With LAK on r2SCAN geometries, we obtain for an O atom (bonded to 1 In, 1 Ga and 2 Zn; 3.47 Å from the defect) at an O vacancy (charge 0; the missing O was bonded to 1 In, 1 Ga and 2 Zn; nearest metals Zn at 1.7 Å, Zn at 1.7 Å, Ga at 1.7 Å, In at 2.4 Å and In at 3.4 Å) in amorphous InGaZnO4 (cooled at 270 K/ps) (remark: such values missed their lab check; a learned potential made the glass; includes a lasting rearrangement of the glass) a ¹⁷O NMR quadrupolar coupling parameter C_Q of -3.32 MHz.